Compound & Symmetry & Method & Calculated band gap [eV] \\
\hline
Ce2 K3 Se6 U1 & #12 & DFT-HSE06 & 1.20 \\
Ca$_3$Co(SeO$_3$)$_4$ & #88 & DFT-HSE06 & 4.74 \\
Rb4Pu3SbTe8 & R-3m & r2SCAN+rVV10 & 0.86 \\
SrPdCd$_2$ & #63 & DFT-r2SCAN & 0.00 \\
LiSrNpO$_5$ & #15 & DFT-HSE06 & 3.06 \\
K$_3$Sr$_2$BiO$_6$ & #12 & DFT-HSE06 & 3.10 \\
K$_3$Ni$_2$PaO$_6$ & #12 & DFT-HSE06 & 4.79 \\
La2CoTi3O10 & I-4m2 & DFT-HSE06 & 3.22 \\
tristrontium tungstate & #14 & GW (G₀W₀@r2SCAN) & 5.14 \\
MgFeAlO$_4$ & #91 & DFT-HSE06 & 3.44 \\
osmium diselenide & #12 & DFT-HSE06 & 1.15 \\
barium zincate & #152 & GW (G₀W₀@r2SCAN) & 4.38 \\